Computed values

Compound, Symmetry, Theory, Remark, Formation energy [eV/atom]
W₂MoS₄Te₂, "Cm, no. 8", r2SCAN+D3(BJ), -, -0.69
TlInAs₂P₄Se₁₂, "P1, no. 1", MS2, doubtful: it includes the strain energy of another functional's geometry, -0.12
Ti₃Br₅Cl, "Cm, no. 8", PET-OMat-S+D3(BJ) (machine-learned potential), -, -1.46
MgCu5, C2/m, PET-OMAD-S (machine-learned potential), -, -0.02
FeAs4, C2/m, r2SCAN meta-GGA, -, -0.08
Mg₂Pd₃Zn₄, "C2/m, no. 12", DFT (PBEsol), -, -0.47
Sr₄TiRuO₈, "Cmmm, no. 65", BEEF-vdW, doubtful: it includes the strain energy of another functional's geometry, -2.66
Ca4H2F2Br3Cl, Fmm2, SevenNet-0+D3(BJ) (machine-learned potential), doubtful: it relaxed to a cell whose proportions differ from the given one's by over 8%, -2.38
Ta₃Ru₂Al, "P4/mmm, no. 123", r2SCAN meta-GGA, -, -0.29
Ga₂Al₈P₄Sb₅As, "C2, no. 5", DFT (PBEsol), -, -0.24
iridium monoboride (IrB), "Cmcm, no. 63", r2SCAN+SOC, -, -0.23
Ta2VMo3, R-3m, PET-OMAD-S (machine-learned potential), -, -0.06